{"compound": "gas-phase oxidative addition NbHCp2 + HI → NbH2Cp2I", "method": "ωB97M-V on a saddle from the learned potential OrbMol-v2", "remark": "not checked against measurements; DFT didn't confirm this saddle", "triplet transition-state electronic energy versus separated reactants [kJ mol⁻¹]": 118.7}
{"compound": "one HF molecule on a free-standing h-BN monolayer with a pore of four hexagons fused like pyrene (16 atoms removed), each of the 10 pore-edge atoms saturated by one H", "system": "the relaxed defect's two sides differ, and one is called the upper", "method": "rev-vdW-DF2 on r2SCAN+rVV10 geometries", "remark": "r2SCAN+rVV10 missed its lab check on the few such cases measured", "adsorption energy (in its physisorption well on the way out below, negative if bound) [eV]": -0.295, "adsorption energy (in its physisorption well on the upper side on the way in, negative if bound) [eV]": -0.238}
{"compound": "reaction AlH3(N(CH3)3)* → AlH3* + N(CH3)3* on Mo(110) precovered with 2.3 acac per nm²", "system": "1.75 nm² cell, acac: acetylacetonate", "method": "harmonic transition-state theory on RPBE//rev-vdW-DF2", "remark": "it may split as it lands; the layer has a lower arrangement that the search missed; only an estimate, as no saddle converged; may be too fast, as any rise to the separated fragments isn't counted", "log10 kf(200 °C) in s⁻¹": 7.7, "log10 kf(300 °C) in s⁻¹": 8.9, "log10 kf(400 °C) in s⁻¹": 9.7}
{"compound": "gas-phase dissociation W(O)Et4⁻ → WEt4 + O⁻", "method": "ωB97M-V//ωB97X-D3(BJ)", "remark": "not checked against measurements", "dissociation energy at 0 K [eV]": 6.79}
{"compound": "an O vacancy with added F near the interface of amorphous HfO2 on amorphous SiO2", "system": "5.5 Å into the amorphous HfO2 from interface 1", "method": "hybrid DFT (HSE06)", "remark": "one site in one model; not checked against measurements", "E_bind (> 0 if bound) relative to interstitial F 4.7 Å into amorphous HfO₂, EF at CBM (a-HfO₂) [eV]": -0.82}
{"compound": "O1 Zn1", "system": "sodium-on-zinc substitution complexed with a vacancy on the oxygen sublattice (Na_Zn–V_O), net spin 0 μB at charge +1 and 1 μB at charge 0", "method": "DD-r2SCAN", "remark": "one charge is never the lowest (negative U)", "mass-weighted displacement ΔQ between charge states +1 and 0 [amu^½ Å]": 6.32, "maximum atomic displacement between charge states +1 and 0 [Å]": 0.44}
{"compound": "alpha-Al₂O₃", "system": "rhodium at an interstitial site (Rhᵢ), charge +2, spin 1/2, about Ci symmetry, nucleus: O with 4 Al at 1.88 to 2.08 Å and 1 Rh at 2.16 Å, 2.16 Å from the atom with the most spin, mean of 2 alike", "method": "hybrid DFT (HSE06)", "¹⁷O isotropic hyperfine coupling constant [MHz]": -84.1, "anisotropic ¹⁷O hyperfine coupling constant b (A∥ = a + 2b) [MHz]": -21.0, "electric quadrupole interaction constant eQV_zz/h of O-17 [MHz]": 1.92, "ηQ": 0.15, "net spin within the atom's Voronoi cell [electrons]": 0.120, "PAW-sphere s spin population of the atom [electrons]": 0.010}
{"compound": "beta-Ga2O3", "space_group": "C2/m", "system": "Be on Ga's site next to Zr on Ga's site, in its lowest form at each charge", "method": "hybrid DFT (HSE06)", "remark": "its two charges lie on unlike sites or axes; not checked against measurements", "transition level ε(0/+) measured from the VBM [eV]": 0.69, "pressure derivative of the (+1/0) level position above the valence-band maximum [meV/GPa]": -16, "pressure coefficient of EC − ε(+1/0) [meV/GPa]": 62}
{"compound": "α-cristobalite SiO2(101) with 4.9 single silanols per nm²", "system": "band of the Hf-O stretch of OH bonded to Hf (mixed with the Hf-O stretch of O bonded to Hf and Si; the lower in wavenumber of 2 such; one mode per cell) at the reacting site after the step Hf-O-H* + SiH(NMe2)3 → Hf-O-SiH(NMe2)2* + HNMe2 (earlier: HfCl4 binds at O-H and loses Cl as HCl, then H2O replaces the grafted group's Cl with OH, releasing HCl (three times)), 1.6 nm² cell", "method": "r2SCAN+rVV10", "remark": "the product may have lower forms", "average length of the stretching bonds [Å]": 2.049, "k∥ (Cartesian, interatomic, along the bond) [eV/Å²]": 11.9}
{"compound": "Te1 Zn1", "system": "tellurium–zinc divacancy (V_Te–V_Zn), in its lowest form at each charge", "method": "DD-r2SCAN", "remark": "not checked against measurements", "Ω_rel at q = 0 [Å³]": 3.4, "biaxial strain coefficient of the formation energy, (001) plane, tensile strain positive, charge state q = 0 [meV/%]": -10, "rate of change of the formation energy with uniaxial-stress tensile strain along [110], q = 0, lowest value over orientations [meV/%]": -13, "highest slope of formation energy vs. tensile strain among defect orientations, uniaxial stress along [110], charge 0 [meV/%]": 3}
{"compound": "In-Ga-Zn oxide (amorphous, 1:3:6 metal atomic ratio)", "system": "Ga atom (bonded to 4 O; 3.98 Å from the defect) at an O vacancy (charge +2; the missing O was bonded to 2 Ga and 2 Zn; nearest metals Zn at 2.1 Å, Ga at 2.5 Å, Zn at 2.5 Å, Ga at 3.3 Å and Ga at 3.3 Å)", "method": "LAK on r2SCAN geometries", "remark": "such values missed their lab check; a learned potential made the glass; includes a lasting rearrangement of the glass", "C_Q(⁷¹Ga) [MHz]": 16.7}
{"compound": "zinc-blende InAs", "space_group": "F-43m", "system": "V on In's site, neutral, 2 unpaired electrons", "method": "HSE06 (partly with r2SCAN force constants) + T-matrix and Boltzmann transport", "remark": "the same calculation in r2SCAN missed its lab check; leaves out scattering by the defect's spin or reorientation", "concentration of defects at which the phonon thermal conductivity at 300 K falls by 10% [per cm³]": 2.7e+19, "concentration of defects at which the phonon thermal conductivity at 300 K falls by 50% [per cm³]": 4e+20}
{"compound": "MnCl2(10-14)", "system": "reaction Mn* + 2 Cl* + 2 CH3COOH(g) → Mn vacancy + Mn(CH3COO)2(g) + 2 HCl(g) at a top Mn atom (originally bonded to 5 Cl), 1.58 nm² cell", "method": "r2SCAN+rVV10", "remark": "this method missed its lab check on which materials etch", "overall reaction energy per removed atom [eV]": 3.13}
{"compound": "o-ZrO₂ (Pca2₁, polar)", "system": "(101) film at 0% biaxial strain, uniform polarization reversal with the polar and spacer layers swapping roles", "method": "DFT-PBEsol", "remark": "not checked against measurements", "switched charge density along c divided by two (Ps) [μC/cm²]": 54.5}
{"compound": "rutile TiO2 with 1 S for O in 16 formula units", "system": "stress-free, space group Fmm2, the ideal rutile cell's axes a ≤ b", "method": "DFT (LDA)", "remark": "the same calculation in PBEsol on the r2SCAN+rVV10 structure missed its lab check; the rutile cell can't hold a distortion that may lower it", "electronic dielectric constant along a": 7.63, "high-frequency dielectric constant along b": 7.63, "ε∞ (E ∥ c)": 9.45}
{"compound": "NH₄⁺-assisted cleavage by F⁻ of the Si–Ge bond in a SiH₂(GeH₃)-GeH₃ cluster representing SiGe in water", "system": "3 further explicit waters, etchant at 1 mol/L, its parts already together, associative path", "method": "ωB97M-V/C-PCM//B3LYP-D4", "remark": "this method missed its lab check; ωB97M-V's barriers for Ge and SiGe are far above those from measured etch rates", "Δ‡G at 25 °C (greatest increase from the reactants or any preceding local minimum) [kJ mol⁻¹]": 79.8, "log10 k (Eyring, per bond, k in s⁻¹, 25 °C, 1 M preassociated etchant)": -1.2}